Calculated properties

[optB88-vdW] Cr₂₃C₆ (Fm3̄m, No. 225), Mo at the Cr position (MoCr) (3-fold site), 1 out of 23 (remark: doubtful: it includes the strain energy of another functional's geometry): substitution energy = 0.8 eV
[hybrid DFT (HSE06)] CuAu-ordered copper indium disulfide, Re at the In position (ReIn), 1 out of 8 (remark: doubtful: it includes the strain energy of another functional's geometry): substitution energy = 3.0 eV
[DFT (r2SCAN)] alpha-lithium iridate (C2/m, No. 12), Hf at the Ir position (HfIr), 1 out of 6 (remark: doubtful): substitution energy = -8.0 eV
[MACE-MPA-0 (machine-learned potential)] AgZnGa (P3m1, No. 156), Ge at the Ga position (GeGa), 1 out of 9: substitution energy = 0.3 eV
[DFT-PBEsol] LiBaP (P6̄m2, No. 187), Sr at the Ba position (SrBa), 1 out of 8: substitution energy = 0.0 eV
[PET-OMat-S (machine-learned potential)] KAuCdSe₂ (P1̄, No. 2), Ba at the K position (BaK), 1 out of 6 (remark: doubtful: it relaxed to a cell whose proportions differ from the given one's by over 8%): substitution energy = -1.1 eV
[SCAN+rVV10] CaCo₂SiGe (I4mm, No. 107), As at the Si position (AsSi), 1 out of 5 (remark: doubtful: it includes the strain energy of another functional's geometry): substitution energy = -0.2 eV
[SOGGA] Mg₂RuH₄ (Cmcm, No. 63), Sr at the Mg position (SrMg), 1 out of 16 (remark: doubtful: it includes the strain energy of another functional's geometry): substitution energy = 0.3 eV